Calculated properties

compound; space group; case; functional; remark; result
reaction SnCl3(NSi2H6)⁺(g) → SnCl2(NSi2H6)(g) + Cl⁺(g); -; -; ωB97M-V//ωB97X-D3(BJ); "not checked against measurements; the ion is at best metastable"; E_diss at 0 K 7.28 eV
4H-SiC; P63mc; substitutional Zn impurity at the Si site, 4H polytype, charge -1, spin 1/2, on the hexagonal site of Si, about Cs symmetry, nucleus: Zn with 4 C at 2.00 to 2.17 Å, part of the defect, 2.17 Å from the atom with the most spin; PBEsol on HSE06 geometries; "a mean over unlike nuclei or directions; the isotropic part lacks core polarization"; "a_iso(⁶⁷Zn) -12.5 MHz; Zn-67 anisotropic HFCC A_dip (A∥ = A_iso + 2A_dip) 9.42 MHz"
m-HfO2; -; complex formed by a substitutional Mg impurity at the Hf site and H in an interstitial position, charge 0, spin 1/2, about C1 symmetry, nucleus: Mg with 6 O at 2.04 to 2.31 Å and 1 H at 2.09 Å, part of the defect, 2.56 Å from the atom with the most spin; DFT-HSE06; "this charge is never the stable one; the isotropic part lacks core polarization"; "isotropic HFCC of magnesium-25 1.95 MHz; anisotropic ²⁵Mg hyperfine coupling constant b (A∥ = a + 2b) -0.25 MHz"
α-cristobalite SiO2(101) with 4.9 NH2 per nm²; -; "band of the rock of CH3 bonded to N (mixed with the rock of CH3 bonded to C; the higher in wavenumber of 2 such; 2 modes per cell) at the reacting site after the step N-H* + Hf(NEtMe)4 → N-Hf(NEtMe)3* + HNEtMe, 1.6 nm² cell"; r²SCAN+rVV10; "one of several forms of this termination; the product may have lower forms"; relative contribution of the named vibration to the band 38 %
rutile SnO2; -; substitutional Na impurity at the Sn site, q = -3, defect density 1×10²⁰ cm⁻³, without phonon-carrier scattering, orientational average; HSE06 (partly with r²SCAN force constants) + T-matrix and Boltzmann transport; "the same calculation in r2SCAN missed its lab check on dopants that give free carriers; the defect's scattering is probably a little low; the change in the bonds probably reaches beyond the atoms calculated"; lattice thermal conductivity at room temperature with defect scattering from force-constant changes only 30.8 W/(m·K)
tungstenite (WS2); P63/mmc; substitutional Zn impurity at the W site; G₀W₀@r²SCAN + r²SCAN+rVV10 relaxation energies; "a lower state may be missing; a doubtful quasiparticle; not converged with the cell's size; not checked against measurements"; double acceptor level (-/2-) above E_v 1.15 eV
bare Cu(111); -; "surface Cu atom (bonded to 9 Cu, and to I of the adsorbate; 0.2 Å below the adsorbate-free surface's top heavy atom) beside intact adsorbed IF5, coverage 1.14 per nm²"; PBEsol ΔSCF on r²SCAN+rVV10 geometries; "its lab check passed, but had no case like this; partly dissociated, with a bond stretched by over 18%"; "Cu 2p3/2 core-electron binding energy (CEBE) from E_F on a scale anchored to one measured line 933.07 eV; Cu 2p3/2 chemical shift referenced to the substrate's own Cu 2p3/2 line 0.26 eV"
indium gallium oxide (amorphous, 1 In per 2 Ga); -; "In atom (bonded to 5 O; to 6 O without the defect; 3.98 Å from the defect) at an O vacancy holding one H (charge -1; as H on metal; the missing O was bonded to 1 In and 3 Ga; nearest metals In at 2.0 Å, Ga at 2.1 Å, Ga at 2.2 Å, Ga at 2.4 Å and Ga at 3.2 Å)"; DFT-r2SCAN; "not checked against measurements; a learned potential made the glass; metals trap two of the electrons, and in HSE06 such forms are almost never as stable as charge +1; without the cell's charged background, about 0.2 eV higher per unit of positive charge; with the core hole its sign may differ"; "In 1s XPS binding energy shift (initial-state approximation) referenced to the mean of all In sites in the defect-free film 0.00 eV; In 1s binding energy shift in the initial-state approximation, relative to the same atom without the defect -0.06 eV"
gaseous FeI2; -; name: iron diiodide; CCSD(T)//ωB97X-D3(BJ); "not checked against measurements; probably a little low, as the bonds to iodine come out too short"; "EA_v 2.26 eV; vertical photodetachment energy of the anion 2.28 eV"
reaction Al(dmap)Cl* → AlCl* + dmap* on Al/Ni-terminated NiAl(110); -; dmap: 1-dimethylamino-2-propoxide; optB88-vdW//rev-vdW-DF2; "the same calculation in rev-vdW-DF2 missed its lab check; DFT didn't follow the whole path"; E_TS − E_IS, with the adsorbed reactant as initial state 1.19 eV
bare W(110); -; "reaction MoCl5 → MoCl5* (between the inhibitors) at a full inhibitor layer of ethanol (bound by EtOH → C2H5O* + ½ H2; 6.7 per nm²), less one molecule per cell,, 1.48 nm² cell, gas at 10 Pa"; transition-state theory on optB88-vdW//r²SCAN+rVV10; "not checked against measurements; each molecule is taken to wait as the bound ion; from a constrained structure, not a true saddle; the inhibitors move aside, over an unknown barrier; the reference layer relaxed to a lower form; the top may be a constrained point on the way into the layer; with estimated vibrations"; "log10(k_−1/s⁻¹) for the reverse step at 400 °C -3.6; base-10 logarithm of the reactive sticking coefficient, 400 °C 0.0"
low-density amorphous InGaZnO4 (4.75 g/cm³); -; "Zn atom (bonded to 4 O; 3.69 Å from the defect) at interstitial H (charge +1; as a hydroxyl; nearest metals In at 2.6 Å, In at 2.6 Å, Zn at 3.7 Å, Zn at 3.7 Å and Zn at 3.8 Å)"; HSE06 on r²SCAN geometries; "such values missed their lab check; a learned potential made the glass"; ⁶⁷Zn quadrupolar coupling constant C_Q 24.1 MHz
atomic silicon adsorbed on the Si-terminated (110) surface of TiSi2 in the C49 structure; -; surface atoms repositioned to the most stable arrangement identified in the cell of the ideal termination; RPBE; "the same calculation in r2SCAN missed its lab check on pure metals' adatoms; its lowest form is 2 × Si vacancy plus 3 × Si adatom; a lower path may exist; a lower form of the defect may exist; may not be converged with the cell's size; uses lower magnetic states in which it wasn't relaxed; another, rearranged cut of this plane is lower; this form of the face wouldn't be stable in equilibrium"; "hopping barrier across [001] 1.82 eV; migration energy perpendicular to [001] referenced to the lowest metastable state on the path 1.65 eV; saddle-point energy E_sp for jumps transverse to [001], measured from the unreconstructed defect 1.54 eV"
CoSi2; Fm-3m; vacancy-mediated migration of Al, substitutional on the Si site, paired with V_Si; DFT-r2SCAN; a structure wasn't relaxed in its final electronic state; "Q_Bader(Al), lowest-energy state 2.20 e; μ(Al) in the lowest-energy state 0.0 μB; defect relaxation volume in the ground state -2.7 Å3; shortest Al–Co interatomic distance in the most stable configuration 2.38 Å; shortest Al–Si interatomic distance in the most stable configuration 2.61 Å"
(N_O + F) near the a-SiO2/a-InGaZnO4 interface (model 2); -; 3.5 Å into the a-InGaZnO4 from interface 1; DFT-r2SCAN; "one site in one model; shallow levels aren't counted; includes a wider rearrangement of the stack"; "equilibrium charge state for E_F = E_VBM of a-InGaZnO4 4 e; stable defect charge for the Fermi level at the bottom of the conduction band of amorphous InGaZnO4 -2 e"
vacant O site in amorphous Ga–Zn oxide (Ga:Zn = 1:1); -; 162-atom cell, configuration 1, Fermi energy at the conduction band edge, ½O2 reference; HISS; "a learned potential made the glass; not checked against measurements; the highest saddle's energy is only estimated"; E_form,min + E_mig (long-range), charge +2 5.79 eV